[PBEsol] wurtzite Al0.75Sc0.25N with Gd on 8.33% of the cation sites, stress-free, one quasi-random Al32Sc12Gd4N48 cell: longitudinal sound speed along c at open circuit = 7.99 km/s
[r2SCAN+rVV10] wurtzite-structure ZnO with 25% of its cation sites occupied by Ca, (0001) film at -3% biaxial strain, one quasi-random Zn36Ca12O48 cell (remark: not checked against measurements): longitudinal sound speed along c at open circuit = 6.40 km/s